Calculated properties

We ran rev-vdW-DF2 on RuCpEt(CO)2 adsorbed on Co(0001), with a full layer of H in fcc hollows (adsorbed without dissociation, 1.19/nm²) (remark: not checked against measurements) and found that its adsorption energy (negative if bound) is -0.60 eV.